Calculated properties

We ran HSE06 on hydrogen interstitial close to the amorphous HfO2/amorphous InGa3Zn2O8 interface (1.2 Å from interface 2 in a-InGa3Zn2O8, bonded to 1 O for q = +1 and to 2 Zn for q = -1) (remark: one site in one model; one charge is only metastable; the glass itself may hold the carrier; not converged with the cell's size; this method missed its lab check) and found that its (+1/-1) charge transition level above the a-InGa3Zn2O8 VBM is 3.45 eV, its trap depth below the conduction band of amorphous InGa3Zn2O8, +1/-1 transition is -0.59 eV, its (+1/-1) charge transition level above the a-HfO2 VBM is 3.35 eV and its trap depth below the conduction band of amorphous HfO2, +1/-1 transition is 2.21 eV. We ran TASK on oxygen vacancy near the a-Al2O3/a-InGa3Zn2O8 interface (a-InGa3Zn2O8 side, 2.8 Å from interface 2, local coordination 3 Ga + 1 Zn) (remark: one site in one model; a metastable level in HSE06; the glass itself may hold the carrier; the same calculation in HSE06 missed its lab check) and found that its (+1/0) charge transition level above the a-InGa3Zn2O8 VBM is 1.75 eV.